Calculations on NaLiMn$_{2}$Te$_{4}$ [Pm, no. 6] with DFT (PBEsol) yield a magnetic moment of 1.01 μB per atom.
With DFT (r2SCAN), we obtain for HfTiV$_{2}$O$_{8}$ [Pm, no. 6] ((010) in-plane biaxial strain of +2.4%) a magnetic moment of 0.17 μB per atom.
Calculations on PVO$_{3}$ [P4mm, no. 99] (pressure: 5 GPa) with SCAN yield a magnetic moment of 0.25 μB per atom.
Calculations on Co2CuAl [P4/mmm] with r²SCAN+rVV10 yield a magnetic moment of 0.54 μB per atom.
With DFT (PBEsol), we obtain for HfTi$_{2}$VO$_{8}$ [Pmmm, no. 47] (-3% uniaxial strain parallel to [001]) a magnetic moment of 0.08 μB per atom.
Calculations on Sr$_{2}$RuNbO$_{6}$ [P4/mmm, no. 123] with PW91 yield a magnetic moment of 0.12 μB per atom.
With DFT (PBE), we obtain for Ru$_{4}$SiGe [P-6m2, no. 187] a magnetic moment of 0.27 μB per atom.
With r²SCAN+rVV10, we obtain for BaCaCr2O6 [P4/mmm] (spins alternating (001) planes) a magnetic moment of 0.00 μB per atom.
Calculations on MnCoPtPd [Pmmm, no. 47] (in the unit cell of MnCoPtNi) with revPBE yield a magnetic moment of 1.14 μB per atom.
Calculations on HgMnTe2 [P-4m2] (+1.5% biaxial strain in the (001) plane) with DFT (PBEsol) yield a magnetic moment of 0.00 μB per atom.
With DFT (r2SCAN), we obtain for Ag2CoP2O7 [C2/c] a magnetic moment of 0.00 μB per atom.
With DFT (r2SCAN), we obtain for Ba$_{2}$Sr$_{2}$Co$_{3}$F$_{14}$ [P-62m, no. 189] a magnetic moment of 0.14 μB per atom.